Calculated properties

the Se_N substitutional at an N dangling-bond site with two Ga and one Al neighbour, near a Si₃N₄/polar-face Al₀.₂₅Ga₀.₇₅N interface (d = 1.1 Å into Al₀.₂₅Ga₀.₇₅N, interface 2: N-polar Al₀.₂₅Ga₀.₇₅N(0001̄)/Si₃N₄) was studied in HISS (remark: one site in one model; shallow levels aren't counted), where its stable charge across the gap of Al0.25Ga0.75N equals 0.00 e.
Within TASK, an O vacancy with 2 F atoms added near the interface between SiO₂ and the polar faces of Al₀.₂₅Ga₀.₇₅N (a-SiO₂, 1.0 Å from interface 1 on metal-polar Al₀.₂₅Ga₀.₇₅N(0001)) (remark: one site in one model; shallow levels aren't counted) is found to have a stable charge across the gap of Al0.25Ga0.75N of 0.00 e.